DFT (LDA) gives the (110) face of cubic CoTi intermetallic [Pm-3m] (slab thickness = 12.5 Å) (remark: doubtful) a work function φ of 4.22 eV.
PBEsol+D3(BJ) predicts that a 2D slab of rhombohedral InSbTe3 [R3m] (2 layers thick) (remark: doubtful) has a work function φ of 4.61 eV.